Calculated properties

With r2SCAN on r2SCAN+rVV10 geometries, we obtain for a free-standing (101) film of 6 cation layers cut from tetragonal (P42/nmc) ZrO2 (indexed on a 3.6 × 3.6 × 5.2 Å cell, with 2 H2O taken up on each face, doped with 2 Gd for Zr and 1 O vacancy per 45 Å² cell, dopants in the second cation layer) (remark: not checked against measurements; includes a lasting rearrangement of the host) an energy of solution of bixbyite Gd2O3 with formation of monoclinic ZrO2 of -0.309 eV per Gd.
With PBEsol ΔSCF on HSE06 geometries, we obtain for an O atom (bonded to 2 Ge at 1.74 to 1.76 Å with an angle of 135°; 2.2 Å from the defect's centre; 0.2 Å into the amorphous GeO2 from the interface) at an O vacancy (charge 0; 0.9 Å into the Ge from the interface) in a stack of GeO2-covered Ge(001) (remark: atoms' shifts narrowly missed their lab check; one small model of the interface) an O 1s BE shift (reference: mean peak position inside the amorphous GeO2, defect absent) of -0.71 eV, a ΔE_init(O 1s) relative to the mean binding energy inside defect-free a-GeO2 of 0.04 eV and a total minus initial-state O 1s BE shift, both measured from the mean line inside the amorphous GeO2 with the defect absent of -0.75 eV.
With r2SCAN+rVV10, we obtain for antipolar orthorhombic (Pbca) Hf0.5Zr0.5O2 with Ba on 6.25% of the cation sites and compensating vacancies on 3.12% of the O sites (clamped to the polar phase's (111) plane at 0% biaxial strain, in its own lowest orientation, one quasi-random Hf15Zr15Ba2O62 cell) (remark: not checked against measurements) a shortest pseudocubic lattice parameter of 5.012 angstrom, an intermediate edge length of the pseudocubic cell of 5.133 angstrom and a pseudocubic long-axis length of 5.295 angstrom.
Calculations on the gas-phase oxidative-addition pathway from RhH(PF3)3 + CH4 to RhH2(CH3)(PF3)3 with ωB97M-V//ωB97X-D3(BJ) (remark: this method missed its lab check on transition metals' reaction enthalpies) yield a heat of reaction ΔH at 298 K of 44.8 kJ/mol, a reaction Gibbs energy ΔrG at 100 °C and 1 bar of 99.2 kJ/mol, a reaction Gibbs energy ΔrG at 200 °C and 1 bar of 113.8 kJ/mol, a reaction Gibbs energy ΔrG at 300 °C and 1 bar of 128.1 kJ/mol and a reaction Gibbs energy ΔrG at 400 °C and 1 bar of 142.3 kJ/mol.
With r2SCAN+rVV10, we obtain for the ligand transfer F* + AlH(CH3)2 → H* + AlF(CH3)2, which hands H to a top Li atom (originally bonded to 5 F) on LiF (100) surface (surface unit cell of 1.18 nm²) (remark: the ligand ends on another atom) a hydrogen-lithium distance in the product between the atoms that were meant to bond of 4.45 angstrom.
With PBEsol ΔSCF on HSE06 geometries, we obtain for an Al atom (bonded to 4 N at 1.84 to 2.21 Å; 2.7 Å from the defect's centre; 3.4 Å into the Al0.25Ga0.75N from the interface at the Ga face (0001) of GaN) at an N vacancy (charge +3; 6.1 Å into the Al0.25Ga0.75N from the interface at the Ga face (0001) of GaN) in a stack of pseudomorphic Al0.25Ga0.75N on GaN(0001) (remark: atoms' shifts narrowly missed their lab check; one small model of the interface; the alloy is an ordered stand-in; the frozen core made Al's shifts 12% off in test molecules) a defect-induced shift in the Al 2p binding energy of the same atom of 1.42 eV, an Al 2p initial-state shift referenced to the same atom without the defect of 1.44 eV and a final-state relaxation contribution to the Al 2p BE shift vs. the same atom with no defect of -0.02 eV.
With LAK on r2SCAN geometries, we obtain for a Ga atom (bonded to 5 O; 3.90 Å from the defect) at an O vacancy holding one H (charge -1; as H on metal; the missing O was bonded to 2 In and 1 Ga; nearest metals Ga at 1.9 Å, In at 2.1 Å, In at 2.3 Å, In at 3.2 Å and Ga at 3.3 Å) in amorphous In-Ga mixed oxide with a molar In-to-Ga ratio of 2:1 (remark: such values missed their lab check; a learned potential made the glass; metals trap two of the electrons, and in HSE06 such forms are almost never as stable as charge +1) a ⁷¹Ga quadrupole coupling C_Q (eQV_zz/h) of -11.9 MHz.
Calculations on the pre-reactive complex for the protonolysis reaction Nb(OH)3Cl2 + H2O → Nb(OH)4Cl + HCl in the gas phase (2S+1 = 1) with PW6B95-D3(BJ)//ωB97X-D3(BJ) (remark: not checked against measurements) yield a H_rel (298 K, separated reactants as zero) of -54.3 kJ/mol.
With LAK on r2SCAN geometries, we obtain for an O atom (bonded to 3 In and 1 Ga at 2.08 to 2.26 Å) in amorphous In-Ga oxide (In:Ga = 1:1) (defect-free, quenched sample 6) (remark: such values missed their lab check; a learned potential made the glass) a ¹⁷O QCC (C_Q) of -2.23 MHz.
Calculations on chlorine diffusion in the W lattice with RPBE (remark: the same calculation in r2SCAN missed its lab check) yield a total activation energy for diffusion of 3.87 eV.
Calculations on a complex of a magnesium atom occupying an aluminum lattice site and an yttrium atom occupying an aluminum lattice site in sapphire (Al2O3) (charge +2, spin 3/2, about C1 symmetry, nucleus: Al with 6 O at 1.83 to 2.00 Å, 1.89 Å from the atom with the most spin) with hybrid DFT (HSE06) yield a ²⁷Al quadrupolar coupling constant of -3.10 MHz, an asymmetry parameter η of 0.10, a Voronoi atomic spin population ρ of -0.009 electrons, a net s-electron spin within the atom's projector augmented-wave sphere of -0.003 electrons, an integrated p spin density inside the atomic PAW sphere of -0.005 electrons and a d contribution to the site's PAW-sphere spin magnetisation of -0.002 electrons.
With hybrid DFT (HSE06), we obtain for a tin atom occupying an antimony lattice site in Al4Sb3As (P-43m) (alloy with an ordered atomic arrangement) a distance between Sn and its nearest neighbor Al in the +1 charge state of 2.66 angstrom, a Sn dopant offset from the lattice site at q = +1 of 0.11 angstrom, a distance between Sn and its nearest neighbor Al in the 0 charge state of 2.65 angstrom and a Sn dopant offset from the lattice site at q = 0 of 0.04 angstrom.
Calculations on a lanthanum atom occupying a carbon lattice site in 4H-SiC (4H structure, La displaced from the hexagonal carbon site on relaxation, defect charge +3) with hybrid DFT (HSE06) (remark: from a small supercell, whose images affect the defect strongly) yield a La–Si distance for the 2 nearest Si atoms among the neighbors of La and of its initial site of 2.45 angstrom, a k_stretch(La–Si) for the 2 nearest Si neighbouring La or its starting site of 15.5 eV/Å², a La–C distance for the 2 nearest C atoms among the neighbors of La and of its initial site of 2.56 angstrom, a k_stretch(La–C) for the 2 nearest C neighbouring La or its starting site of 4.4 eV/Å², a d(La–C) for the 3rd–4th closest C atoms among the neighbours of La and of its original site of 2.59 angstrom and a La–C bond-stretching force constant (3rd to 4th closest C atoms among the neighbours of La and of its original site) of 3.9 eV/Å².
Calculations on an O atom (neighbours Ga at 1.80 Å (which has 3 O), Ga at 1.91 Å (5 O), Ga at 1.95 Å (5 O); 3.27 Å from the defect) at an O vacancy holding one H (charge 0; as H on metal; the missing O was bonded to 2 Ga and 1 Zn; nearest metals Ga at 1.6 Å, Ga at 1.9 Å, Zn at 2.3 Å, Ga at 3.0 Å and Ga at 3.3 Å) in amorphous Ga-Zn mixed oxide with a molar Ga-to-Zn ratio of 5:1 with HSE06 on r2SCAN geometries (remark: a learned potential made the glass; this form is never the stable one in HSE06) yield a s-channel spin population in the atom's projector augmented-wave sphere of 0.005 electrons and a p component of the local spin magnetization in the PAW sphere of 0.047 electrons.
With r2SCAN on r2SCAN+rVV10 geometries, we obtain for a C atom (bonded to 2 C and 2 Co) of intact adsorbed dicobalt hexacarbonyl tert-butylacetylene on fluorinated m-HfO2(-111) slab with 18.3 F atoms per nm² of surface (adsorbate coverage of 0.76 per nm²) (remark: the surface is metastable, as it has a lower form; a bond of the surface opens) an initial-state Bader charge of C (no core hole) of -0.22 e.
Calculations on the gas-phase abstraction Pt(CH3COCHCOCH3)2 + Cl → Pt(CH3C(O)CHC(CH2)O)(CH3COCHCOCH3) + HCl (acac: acetylacetonate) with ωB97M-V//ωB97X-D3(BJ) (remark: this method missed its lab check on transition metals' reaction enthalpies) yield a heat of reaction ΔH at 298 K of -35.9 kJ/mol, a reaction Gibbs energy ΔrG at 100 °C and 1 bar of -47.3 kJ/mol, a reaction Gibbs energy ΔrG at 200 °C and 1 bar of -50.8 kJ/mol, a reaction Gibbs energy ΔrG at 300 °C and 1 bar of -54.5 kJ/mol and a reaction Gibbs energy ΔrG at 400 °C and 1 bar of -58.2 kJ/mol.